Ba$_{2}$IrCu in R3m by GGA-PBEsol => formation energy -0.12 eV/atom
Hf$_{2}$ZrGa$_{3}$Al$_{6}$ in Fmmm, 6 GPa by GGA-PBEsol => lowest optical phonon at the zone centre (negative if imaginary) 81.05 cm⁻¹